| Crystal | Space group | Case | Functional | Ionization energy [eV] |
|---|---|---|---|---|
| RbSr2BiO5 | Immm | (100) surface, 6.3 Å film | HSE06 | 5.08 |